Formula  Space group  Functional  Result  lab value
H₄NiSr₂  Pnma  DFT-r2SCAN  volume 13 Å³ per atom  -
LiAsF4  C2  DFT-r2SCAN  density 2.81 g/cm³; energy above competing phases 58 meV/atom  -
Ba(OH)2·H2O  Pm  r²SCAN+rVV10  density 3.83 g/cm³; energy above competing phases 23 meV/atom; cohesive energy 4.15 eV/atom  Ba(OH)2(H2O) (phase not stated): density = 3.743 g/cm³ (298 K)
Be₂C₃W₂  R-3m  DFT-r2SCAN  density 11.53 g/cm³; energy above competing phases 93 meV/atom; cohesive energy 6.76 eV/atom; states at Fermi level 0.11 per eV per atom  -
ordered Mg₀.₅Zn₀.₅Se  I-42d  DFT-r2SCAN  formation energy -1.1 eV per atom  -
AsCoP₂  Imm2  r²SCAN+rVV10  net magnetic moment 0.0 μB per atom  -
K₂Pb₂Se₂Te  Fdd2  r²SCAN+rVV10  theoretical band gap 1.9 eV  -
Cs2O  Pnnm  DFT-PBE  net magnetic moment 0.0 μB per atom  -
LiEuZn3O5  R3m  the free ion's multiplets  free f ion's effective moment at 300 K 3.1 μB  -
BrH phase III  -  r²SCAN+rVV10  formation energy -0.3 eV per atom  -
spinel Cr₂MnO₄  -  DFT-r2SCAN  largest atomic moment 3.93 μB; magnetisation 0.31 T; lead of parallel spins over the best other order -46 meV per magnetic atom  saturation moment per atom = 0.176 μB
GdBi2O4I  P4/mmm  DFT-PBE  density 8.25 g/cm³; energy above competing phases -49 meV/atom; cohesive energy 4.70 eV/atom  -
HoO₆Tm₃  R-3  DFT-PBE  density 8.76 g/cm³; energy above competing phases 38 meV/atom  -
I₄Mo₃Se  C2/m  DFT-HSE06  theoretical least direct gap 1.99 eV  -
Ir₂LuSc  Fm-3m  DFT-PBE  bulk modulus 156 GPa  -
BaKPb₆  P-6m2  r²SCAN+rVV10  density 8.86 g/cm³; energy above competing phases 13 meV/atom; cohesive energy 3.06 eV/atom; states at Fermi level 0.63 per eV per atom  -
BaF₆Hf  P2₁2₁2  r²SCAN+rVV10  net magnetic moment 0.0 μB per atom  -
Ca4BiBr5  Cmmm  r²SCAN+rVV10  density 3.88 g/cm³; energy above competing phases 50 meV/atom; cohesive energy 3.84 eV/atom  -
AsRbSr  P4/nmm  r²SCAN+rVV10  volume 39 Å³ per atom  -
AlF₅Mg  Immm  DFT-r2SCAN  formation energy -3.8 eV per atom  -
ThZr5Cd2  P4/mmm  r²SCAN+rVV10  volume 23 Å³ per atom  -
AlO₉P₃  Pnma  r²SCAN+rVV10  net magnetic moment 0.0 μB per atom  -
LiCaBi  P63/mmc  DFT-HSE06  theoretical least direct gap 1.11 eV  -
CeIrSi  Pnma  DFT-r2SCAN  net magnetic moment 0.3 μB per atom  -